compound & symmetry & method & ΔH$_f$ [eV/atom] \\
\hline
Ag$_2$BaSi$_2$ & #139 & r²SCAN & -0.27 \\
Zn$_2$Er & #74 & r²SCAN & -0.46 \\
KCuOsBr6 & P312 & r2SCAN+rVV10 & -0.60 \\
Rb$_3$PO$_4$·7H$_2$O & #4 & r²SCAN & -1.43 \\
Ti3CuGa3 & C2/m & r²SCAN & -0.40 \\
IrPuKO$_6$ & #12 & r²SCAN & -1.83 \\
Ir$_3$NiSb$_{12}$ & #148 & r2SCAN+rVV10 & -0.30 \\
RbK2SeF & P4/mmm & r2SCAN+rVV10 & -1.95 \\